Calculated properties

Co substituting for Sc at the Σ11 (113)[1-10] symmetric tilt grain boundary in L12 Al3Sc, 1.81 solute atoms per nm² | PBEsol + Landauer transport (remark: the same calculation in r2SCAN missed its lab check on pure metals' clean boundaries; the functionals differ widely on the added resistance; what a magnetic solute adds depends strongly on the functional; the functionals differ on the solute's moment; may not be converged; its magnetic state is unsure) | Δγ_GB (specific resistance change from the clean GB) 0.1 fΩ m² | ASR (area-specific resistance) 1.81 fΩ m² | R̄ 51.1 % | areal Landauer conductance 0.2816 ×10¹⁵ S/m²